Computed values

rhombohedral CrS$_2$ [R3m, No. 160], freestanding sheet, 1 layer; r2SCAN+D3(BJ); mean distance to the closest neighbouring atom: 2.276 Å; thickness d from the bottommost to the topmost atom: 2.913 Å; unit-cell parameter a: 3.030 Å
(010) orthorhombic Ga$_3$NP$_2$ surface [Imm2, No. 44], 21.9 Å film; HSE06; mean distance to the closest neighbouring atom: 2.099 Å; slab thickness d between the centres of the outermost atoms: 20.51 Å; shortest nearest-neighbor distance: 1.932 Å
(11$\bar{2}$0) trigonal SrLaPt$_2$P$_2$ surface [P$\bar{3}$m1, No. 164], 4.1 Å film; r²SCAN; mean distance to the closest neighbouring atom: 2.523 Å; slab thickness d between the centres of the outermost atoms: 2.536 Å; shortest nearest-neighbor distance: 2.301 Å
Ca2Zn3 [Immm], (100) surface, 8.8 Å film; r²SCAN; mean distance to the closest neighbouring atom: 2.774 Å; slab thickness d between the centres of the outermost atoms: 6.958 Å; shortest nearest-neighbor distance: 2.463 Å